Computed values

[LAK ΔSCF on r2SCAN geometries] a-InGaZnO₄ cooled at a rate of 3 × 10¹² K/s, nearest metal to an H on metal at an O vacancy holding two H (charge 0) (remark: not checked against measurements; a learned potential made the glass; some sites include a lasting rearrangement of the glass): In 3d core-level binding energy shift relative to the In average in the defect-free film (maximum over 5 sites where the atom is In) = 0.48 eV, In 3d binding energy shift scatter (1σ, 5 sites where the selected atom is In) = 0.30 eV